DFT results

At the MACE-MPA-0+D3(BJ) (machine-learned potential) level, trigonal Br6CsLiSn (P312) shows a bulk modulus K of 11 GPa.

According to DFT-r2SCAN, SrCuO6I (P312) has a ΔE_f of -1.2 eV atom⁻¹.

According to DFT-HSE06, rhombohedral FeLa2Sn (R3m) (remark: not the ground state; doubtful: it relaxed to a cell whose proportions differ from the given one's by over 8%) has a magnetic moment of 0.5 μB/atom.

According to PET-OMat-S (machine-learned potential), cubic AlIrNb6 (Pm-3) has a volume of 18 Å³/atom.

At the r²SCAN+rVV10+SOC level, orthorhombic Pb3SSe3Zn (Amm2) shows a volume of 27 Å³/atom.

At the PET-OMat-S+D3(BJ) (machine-learned potential) level, ceria (CeO2) (Fm-3m) (+2% biaxial strain in the (001) plane) shows a mean phonon thermal conductivity κ_ph at a temperature of 300 K of 9.621 W/m-K, an in-plane (⊥ c) lattice thermal conductivity at room temperature of 9.167 W/m-K, a phonon thermal conductivity along the c-axis at room temperature of 10.53 W/m-K and a directionally averaged lattice thermal conductivity at room temperature without isotope scattering of 9.631 W/m-K. As measured, unstrained CeO2 (Fm-3m) has a thermal conductivity of 11.5 W/(m K) (ceramic, 311 K, bulk density 6.20 g/cm3, not fully dense) and a thermal conductivity of 11.7 W/(m K) (320 K, sample density 6.20 g/cm3).

According to r²SCAN+D3(BJ), monoclinic BiLi2S4Sb (P2/m) has a volume of 20 Å³/atom.

At the optB88-vdW level, monoclinic Pb4S2SeTe (Cm) (remark: doubtful: it relaxed to a cell whose proportions differ from the given one's by over 8%) shows a volume of 37 Å³/atom.

According to DFT-r2SCAN, rhombohedral Al4Cu (R-3m) has a volume of 15 Å³/atom.

At the DFT-PBEsol level, Cs2AgAuTe2 (P-6m2) (+0.5% uniaxial strain along [0001]) (remark: without LO-TO splitting) shows a highest optical phonon frequency at Γ of 145 cm^-1.

At the rSCAN level, Sr2SSe (P4/mmm) shows a calculated energy band gap of 2.8 eV.

At the DFT-PBEsol level, trigonal AlGaN3Sc (P3m1) shows a calculated energy band gap of 1.3 eV.